First-principles data

At the transition-state theory on r²SCAN+rVV10 level, a single Mn adatom on Cu(110) under 1.5% of biaxial tension (remark: not checked against measurements) shows a rate constant k_hop(25 °C) per path, easiest direction of 1.3e+10 s⁻¹ and a rate constant k_hop(100 °C) per path, easiest direction of 3.5e+10 s⁻¹. According to transition-state theory on PBEsol with r²SCAN+rVV10's prefactor, a Ni adatom on Pt(100) (remark: the same calculation in r2SCAN+rVV10 missed its lab check on barriers) has a rate constant k_hop(25 °C) per path, easiest direction of 4.5e-06 s⁻¹, a rate constant k_hop(100 °C) per path, easiest direction of 0.018 s⁻¹, a rate constant k_hop(250 °C) per path, easiest direction of 230 s⁻¹ and a rate constant k_hop(400 °C) per path, easiest direction of 45000 s⁻¹. At the transition-state theory on r²SCAN+rVV10 level, Sn adatom on clean wz-ZnO(10-10), single-adatom limit (remark: this method missed its lab check on barriers; the adatom is metastable, as it's lower once it enters or rearranges the surface; assumes that the spin changes freely along the path; the prefactor is assumed, and may be tenfold off) shows a rate constant k_hop(25 °C) per path, easiest direction of 9.9e+08 s⁻¹, a rate constant k_hop(100 °C) per path, easiest direction of 6.6e+09 s⁻¹, a rate constant k_hop(250 °C) per path, easiest direction of 5.7e+10 s⁻¹ and a rate constant k_hop(400 °C) per path, easiest direction of 1.9e+11 s⁻¹. At the transition-state theory on r²SCAN+rVV10 level, the W monomer on Ta(110) with a quarter of the first-layer atoms replaced by Cu (remark: not checked against measurements; the added element's arrangement is assumed) shows a rate constant k_hop(25 °C) per path, easiest direction of 2.8e-13 s⁻¹, a rate constant k_hop(100 °C) per path, easiest direction of 3.1e-08 s⁻¹, a rate constant k_hop(250 °C) per path, easiest direction of 0.017 s⁻¹ and a rate constant k_hop(400 °C) per path, easiest direction of 27 s⁻¹. According to transition-state theory on PBEsol with r²SCAN+rVV10's prefactor, a single Ga adatom on bare MgO(100) (remark: the same calculation in r2SCAN+rVV10 missed its lab check on barriers; only a scale, as the barrier is under 3 kT) has a rate constant k_hop(25 °C) per path, easiest direction of 8.7e+10 s⁻¹, a rate constant k_hop(100 °C) per path, easiest direction of 1.5e+11 s⁻¹, a rate constant k_hop(250 °C) per path, easiest direction of 2.9e+11 s⁻¹ and a rate constant k_hop(400 °C) per path, easiest direction of 4.1e+11 s⁻¹. According to transition-state theory on RPBE with r²SCAN+rVV10's prefactor, an individual oxygen atom on otherwise adsorbate-free NiSi(010) (Pnma indexing, smallest lattice constant b) (remark: the same calculation in r2SCAN+rVV10 missed its lab check on barriers; probably depends on the cell's size; the thin slab distorts; the surface is metastable, as it has a lower form) has a rate constant k_hop(25 °C) per path, easiest direction of 0.016 s⁻¹, a rate constant k_hop(100 °C) per path, easiest direction of 15 s⁻¹, a rate constant k_hop(250 °C) per path, easiest direction of 36000 s⁻¹ and a rate constant k_hop(400 °C) per path, easiest direction of 2.7e+06 s⁻¹. According to transition-state theory on HSE06//r²SCAN+rVV10 with r²SCAN+rVV10's prefactor, one Ga adatom on Si(111):H (one H on each surface Si) (remark: the same calculation in r2SCAN+rVV10 missed its lab check on barriers; the program warned about an electronic state; only a scale, as the barrier is under 3 kT) has a rate constant k_hop(25 °C) per path, easiest direction of 1e+11 s⁻¹, a rate constant k_hop(100 °C) per path, easiest direction of 1.8e+11 s⁻¹, a rate constant k_hop(250 °C) per path, easiest direction of 3.4e+11 s⁻¹ and a rate constant k_hop(400 °C) per path, easiest direction of 4.8e+11 s⁻¹. At the transition-state theory on RPBE with r²SCAN+rVV10's prefactor level, a single Ni adatom on Au(111) (remark: the same calculation in r2SCAN+rVV10 missed its lab check on barriers) shows a rate constant k_hop(25 °C) per path, easiest direction of 4.2e+10 s⁻¹ and a rate constant k_hop(100 °C) per path, easiest direction of 1e+11 s⁻¹. According to transition-state theory on r²SCAN+rVV10 with PBEsol's prefactor, a single Ta adatom on Rh(111) with both in-plane lattice constants reduced by 1.5% (remark: not checked against measurements; the slab's magnetism may be an artefact) has a rate constant k_hop(25 °C) per path, easiest direction of 600000 s⁻¹, a rate constant k_hop(100 °C) per path, easiest direction of 1.3e+07 s⁻¹, a rate constant k_hop(250 °C) per path, easiest direction of 4.1e+08 s⁻¹ and a rate constant k_hop(400 °C) per path, easiest direction of 2.8e+09 s⁻¹. According to transition-state theory on PBEsol, a single W adatom on Hf(0001) (remark: the same calculation in r2SCAN+rVV10 missed its lab check on barriers; the search for paths was incomplete; a lower route may have been missed; functionals disagree on its spin) has a rate constant k_hop(25 °C) per path, easiest direction of 3.2e+07 s⁻¹, a rate constant k_hop(100 °C) per path, easiest direction of 2.9e+08 s⁻¹, a rate constant k_hop(250 °C) per path, easiest direction of 3.5e+09 s⁻¹ and a rate constant k_hop(400 °C) per path, easiest direction of 1.4e+10 s⁻¹. According to transition-state theory on r²SCAN+rVV10, a single Pd adatom on clean AlN(10-10) (remark: this method missed its lab check on barriers; a lower route may have been missed) has a rate constant k_hop(25 °C) per path, easiest direction of 14000 s⁻¹, a rate constant k_hop(100 °C) per path, easiest direction of 610000 s⁻¹, a rate constant k_hop(250 °C) per path, easiest direction of 4.7e+07 s⁻¹ and a rate constant k_hop(400 °C) per path, easiest direction of 5.1e+08 s⁻¹. At the transition-state theory on rev-vdW-DF2 with r²SCAN+rVV10's prefactor level, a single Ga adatom on clean GaAs(110) (remark: the same calculation in r2SCAN+rVV10 missed its lab check on barriers) shows a rate constant k_hop(25 °C) per path, easiest direction of 1e+10 s⁻¹ and a rate constant k_hop(100 °C) per path, easiest direction of 2.8e+10 s⁻¹.